formula & symmetry & theory & worst-axis resistivity scaling figure of merit ρ$_0$ × λ [×10⁻¹⁶ Ω m²] \\
\hline
monoclinic AuTeSe$_4$ & C2/m, No. 12 & r2SCAN+rVV10 & 46.9 \\
orthorhombic Hf$_3$Ni$_4$P$_4$ & Immm, No. 71 & r²SCAN & 37.8 \\